Task: estimate the r2SCAN+U with 0 eV on Mn and 0 eV on W result for W₂MnKO₈ [P1̄] (u: Mn 0 W 0).
Answer: oxygen evolution overpotential η 0.40 V, ΔG_O* − ΔG_OH* 1.63 eV and Gibbs free energy of OH adsorption 1.15 eV